Calculated properties

crystal & space group & case & functional & result \\
\hline
Sc$_5$CNCl$_7$ & No. 1 & short dopant–dopant distance & PBEsol & density of states within about 0.4 eV of the Fermi level 0.245 states/eV per atom \\
Ir-Rh-Co compound IrRh$_6$Co$_7$ & No. 156 & Ru atom occupying a Co lattice site (Ru$_\text{Co}$) (site 4 of 7), 14.3% Ru substitution & PBEsol & density of states within about 0.4 eV of the Fermi level 1.268 states/eV per atom; spin polarisation near the Fermi level -0.83 %; net spin moment of the cell 10.66 μB; largest spin moment on one atom 1.805 μB \\